Simulation summary

crystal & space group & method & field gradient Vzz (F) [×10²¹ V/m²] & field gradient's asymmetry (F) \\
\hline
NH4F·NH3 & Pca21 & r²SCAN+rVV10 & -0.64 & 0.95 \\